Computed values

Crystal  Symmetry  Case  Method  Result
Ba8 Mg1(100) slab  #139  14.2-Å-thick slab  DFT-r2SCAN  work function 2.35 eV
Rb2TeBr6  I4/m  (101) surface, 18.6 Å film  DFT-r2SCAN  ionization energy 6.24 eV
As2 In5 N3(112̄0) slab  #166  5.2-Å-thick slab  HSE12s  calculated band gap 0.23 eV
Mn2 Nb1 Zr1  #225  W atom occupying a Nb lattice site, 1 out of 8  DFT-r2SCAN  substitution energy 0.20 eV
F1 Ga1 Mo1 O4(001) slab  #129  8.0-Å-thick slab  DFT-r2SCAN  mean distance to the nearest neighbour 1.792 Å; distance between the film's outermost nuclei 6.130 Å; shortest distance between two atoms 1.756 Å
Co1 Mo2 V3  #166  -  DFT-r2SCAN  density 8.290 g/cm³; mean distance to the nearest neighbour 2.551 Å; lattice constant a 4.818 Å; lattice constant c 12.07 Å; mean distance from V to its 6 nearest neighbours 2.421 Å
HfPdCuSi2  I-4m2  -  DFT-r2SCAN  lattice constant a 3.778 Å; lattice constant c 10.36 Å; density 9.086 g/cm³; mean distance to the nearest neighbour 2.442 Å; shortest distance between two atoms 2.267 Å
Pt3Al  P4/mbm  Bi substituting for Pt (site 3 of 3), 1 in 24  DFT-HSE06  density of states within about 0.4 eV of the Fermi level 0.325 states/eV per atom
Pb5 Se7 Sn2  #2  neutral antisite Pb on the Se sublattice (next to 4 Pb and 2 Sn), 28-atom host supercell, chemical potentials taken from the elemental phases  PET-OMat-S (machine-learned potential)  formation energy 2.45 eV
Ga6 Tb1  #125  Al atom occupying a Ga lattice site (5-fold site), 1 out of 24  DFT-PBEsol  lattice constant a 5.856 Å; lattice constant c 7.550 Å; mean distance from the doped site to its 5 nearest neighbours 2.562 Å; change in volume per atom 0.339 %
t-HfO₂  -  Rh atom occupying a Hf lattice site, 1 out of 8  DFT-PBEsol  net spin moment of the cell 1 μB; largest spin moment on one atom 0.645 μB
Ge3 Si5 Ta2 Ti6  #6  -  r²SCAN+SOC  density of states within about 0.4 eV of the Fermi level 0.540 states/eV per atom